Simulation summary

At the DD-PBE0 on HSE06 geometries level, a defect pair of substitutional carbon and substitutional nitrogen in germanium-I (at the measured lattice, charge 0, spin 1/2, about C3v symmetry, nucleus: Ge with 4 Ge at 2.45 Å, 7.51 Å from the atom with the most spin, mean of 3 alike) shows a net spin on the atom (in its Voronoi cell) of 0.007 electrons.

According to r2SCAN on HSE06 geometries, a defect pair of substitutional gallium on the silicon site and substitutional zirconium on the silicon site in alpha-quartz silicon(IV) oxide [P3$_2$21, trigonal] (charge 0, spin 1/2, about C1 symmetry, nucleus: Si with 4 O at 1.60 to 1.62 Å, 4.84 Å from the atom with the most spin) (remark: HSE06, which gave the structure, may spread the hole too far) has a net spin on the atom (in its Voronoi cell) of 0.000 electrons.

At the r2SCAN on HSE06 geometries level, substitutional osmium on the titanium site in rutile (titanium(IV) oxide) (charge -1, spin 1/2, about C2h symmetry, nucleus: Os with 6 O at 2.00 to 2.06 Å, part of the defect and with the most spin) shows a net spin on the atom (in its Voronoi cell) of 0.743 electrons.

According to DD-PBE0 on HSE06 geometries, a defect pair of an arsenic-on-gallium antisite and substitutional beryllium on the gallium site in zinc-blende gallium monoarsenide (charge 0, spin 1/2, about Cs symmetry, nucleus: Ga with 4 As at 2.45 to 2.46 Å, 10.14 Å from the atom with the most spin) has a net spin on the atom (in its Voronoi cell) of 0.010 electrons.

According to HSE06, a defect pair of substitutional bismuth and substitutional zinc in diamond cubic elemental silicon (charge 0, spin 1/2, about Cs symmetry, nucleus: Si with 1 Zn at 2.33 Å and 3 Si at 2.33 to 2.35 Å, 4.03 Å from the atom with the most spin, mean of 2 alike) (remark: probably depends on the cell's size) has a net spin on the atom (in its Voronoi cell) of 0.041 electrons, a net s spin on the atom (in its PAW sphere) of 0.002 electrons, a net p spin on the atom (in its PAW sphere) of 0.017 electrons and a net d spin on the atom (in its PAW sphere) of 0.002 electrons.

At the r2SCAN on HSE06 geometries level, a defect pair of substitutional vanadium on the silicon site and hydrogen at an interstitial site in 4H-carborundum (4H polytype, charge 0, spin 1, on the quasi-cubic site of Si, about Cs symmetry, nucleus: Si with 4 C at 1.84 to 1.89 Å, 3.12 Å from the atom with the most spin, mean of 2 alike) shows a net spin on the atom (in its Voronoi cell) of 0.007 electrons.

According to PBEsol on HSE06 geometries, Ti on Hf's site next to interstitial F in monoclinic HfO2 [P21/c] (charge -2, spin 1/2, about C1 symmetry, nucleus: Hf with 7 O at 2.04 to 2.25 Å, 3.47 Å from the atom with the most spin) has a net spin on the atom (in its Voronoi cell) of 0.007 electrons.

At the HSE06 level, a defect pair of substitutional yttrium on the aluminum site and an aluminum vacancy in 2H-aluminium nitride (charge -1, spin 1, about Cs symmetry, nucleus: Y with 5 N at 2.10 to 2.59 Å, part of the defect, 4.19 Å from the atom with the most spin) shows a net spin on the atom (in its Voronoi cell) of 0.004 electrons, a net p spin on the atom (in its PAW sphere) of 0.004 electrons, a net d spin on the atom (in its PAW sphere) of 0.005 electrons and a net f spin on the atom (in its PAW sphere) of 0.001 electrons.

At the HSE06 level, a defect pair of substitutional strontium on the zirconium site and substitutional tantalum on the zirconium site in m-zirconium(IV) oxide (charge 0, spin 1/2, about C1 symmetry, nucleus: Ta with 7 O at 1.86 to 2.26 Å, part of the defect, 3.92 Å from the atom with the most spin) (remark: this charge is never the stable one) shows a net spin on the atom (in its Voronoi cell) of 0.000 electrons.

At the PBEsol on HSE06 geometries level, substitutional bismuth on the hafnium site in zircon-type hafnium(IV) silicate (charge 0, spin 1/2, about D2d symmetry, nucleus: Si with 4 O at 1.62 to 1.63 Å, 3.03 Å from the atom with the most spin, mean of 2 alike) shows a net spin on the atom (in its Voronoi cell) of 0.006 electrons.

At the HSE06 level, substitutional carbon on the oxygen site in hexagonal lanthanum sesquioxide [P$\bar{3}$m1, trigonal] (charge 0, spin 1, on the O site with 6 La at a mean 2.73 Å, about C2h symmetry, nucleus: La with 7 O at 2.36 to 2.74 Å, 5.14 Å from the atom with the most spin, mean of 4 alike) shows a net spin on the atom (in its Voronoi cell) of 0.001 electrons.

At the DD-PBE0 on HSE06 geometries level, substitutional manganese on the hafnium site in HfZrO$_4$ (hafnium zirconate) [Pc, monoclinic] (polar orthorhombic phase, Hf and Zr in alternate (001) planes, charge -2, spin 5/2, about C1 symmetry, nucleus: Mn with 6 O at 2.09 to 2.34 Å, part of the defect and with the most spin) shows a net spin on the atom (in its Voronoi cell) of 4.652 electrons.